Calculated properties

| Formula | Space group | System | expt. | Theory | Calculated E_gap [eV] |
|---|---|---|---|---|---|
| Pd2CuSn | Pmmm, orthorhombic | - | - | PBEsol | 0.0 |
| BaCdOS | P6_3mc, hexagonal | (11-20) surface plane, 6.3 Å thin film | - | HISS | 3.6 |
| B4 MgS | - | (11-20) surface plane, 14.1 Å thin film | - | HSEsol | 4.4 |
| β-Ca3N2 | - | (10-10) surface plane, 5.3 Å thin film | bulk Ca3N2 (α, anti-bixbyite, Ia-3): band gap = 1.55 eV | LDA | 0.0 |
| Ca3Ir2B | C2/c, monoclinic | (100) surface plane, 9.0 Å thin film | - | MVS | 0.0 |
| La2WMoC3 | Cm | (010) surface, 5.1 Å film | - | HSE06 | 0.0 |
| CaRh2GeP | I4mm, tetragonal | (100) surface plane, 4.0 Å thin film | - | HSE06 | 0.0 |
| Ra2PdO3 | Immm, orthorhombic | (100) surface plane, 7.9 Å thin film | - | r2SCAN+D3(BJ)-ATM | 0.0 |
| RuIrO4 | I4_1md, tetragonal | - | - | OFR2 | 0.0 |
| H6Cd2SeSBr6 | P1, triclinic | - | - | r2SCAN+D3(BJ) | 3.0 |
| Zr2Co2Al | Immm | - | - | OFR2 | 0.0 |
| Co2Pt2Cu | Imm2, orthorhombic | (110) surface plane, 6.4 Å thin film | - | PBEsol+DMFT | 0.0 |
| Ir2PdGa3 | P4/mmm | (110) surface, 6.2 Å film | - | HSE06 | 0.0 |
| Sc4SbTe3 | I4/mmm, tetragonal | (100) surface plane, 8.7 Å thin film | - | r2SCAN | 0.0 |
| ZrAuCu | P-6m2 | (11-20) surface, 8.9 Å film | - | HSE06 | 0.0 |
| Ti2Rh | I4/mmm, tetragonal | (110) surface plane, 10.7 Å thin film | bulk Ti2Rh (phase not stated): band gap = 0 eV (a metal, no gap) | HSE06 | 0.0 |
| TaIr5 | Cmmm | (100) surface, 5.8 Å film | - | HSE12s | 0.0 |
| BaSrTi2O6 | Fm-3m, cubic | - | Ba0.5Sr0.5TiO3 (alloy, Pm-3m): optical gap = 3.2 eV (film, spin-coated at 8000 rpm on Si(100), annealed 850 C, reflectance Tauc plot) | HSE03 | 3.0 |
| HfTaGe | I4/mmm, tetragonal | - | - | HISS | 0.0 |
| Zr2AlC | R-3m, rhombohedral | (11-20) surface plane, 9.9 Å thin film | - | HSE06 | 0.0 |
| Ag3BiSe4 | P-43m, cubic | - | - | HSE06 | 0.0 |
| Y3AlN | Cmcm, orthorhombic | - | - | HSEsol | 0.0 |
| Ba3Sc2Bi4 | C2/m, monoclinic | (010) surface plane, 9.9 Å thin film | - | HSE06 | 0.8 |
| ScCo6Ge4Si2 | P6/mmm | - | - | r2SCAN | 0.0 |